At the HISS level, V_Ga near the HfO2/GaN(0001) interface (1.6 Å into the GaN from interface 2, the N face, (000-1), of GaN against HfO2, at a site bonded to 4 N) (remark: one site in one model; the defect moves or rebonds away from this site; includes a wider rearrangement of the stack; not converged with the cell's size; the same calculation in HSE06 missed its lab check) shows a (+4/+2) charge transition level above the VBM of GaN of 1.37 eV. According to HISS, a Ga dangling bond (backed by three N) with added SH near the interface of Al2SiO5 on GaN(0001) (0.8 Å into the GaN from interface 1, the Ga face, (0001), of GaN against Al2SiO5) (remark: one site in one model; a metastable level in HSE06; a lower structure may be missing; the passivant also bonds to other atoms; a nearby site is lower; a lower state of another sort isn't counted; includes a wider rearrangement of the stack; its depth differs with its charge; the same calculation in HSE06 missed its lab check) has a (+2/+1) charge transition level above the VBM of GaN of 3.39 eV. According to HISS, C on Ga's site with added H near the interface of Al2O3 on GaN(0001) (1.3 Å into the GaN from interface 1, the Ga face, (0001), of GaN against Al2O3) (remark: one site in one model; a metastable level in HSE06; the passivant doesn't stay bonded at the defect; its depth differs with its charge; the same calculation in HSE06 missed its lab check) has a (+2/+1) charge transition level above the VBM of GaN of 2.72 eV. According to HSE06, interstitial O near the interface of SiO2 on the polar faces of GaN (5.1 Å into the GaN from interface 2, the N face, (000-1), of GaN against SiO2, bonded to 4 Ga at charge +2, bonded to 3 Ga at charge -2) (remark: one site in one model; one charge is only metastable; this method missed its lab check) has a (0/-1) charge transition level above the VBM of GaN of 3.50 eV, an E_c − E(0/-1), GaN of -0.29 eV, a 0/-1 trap level above the valence band edge of amorphous SiO2 of 4.57 eV and an E_C − E_t (0/-1, a-SiO2) of 2.90 eV. At the TASK level, an N vacancy with added H and F near the interface of Si3N4 on the polar faces of GaN (1.2 Å into the amorphous Si3N4 from interface 1, the Ga face, (0001), of GaN against Si3N4) (remark: one site in one model; a metastable level in HSE06; the same calculation in HSE06 missed its lab check) shows a (0/-1) charge transition level above the VBM of GaN of 2.19 eV.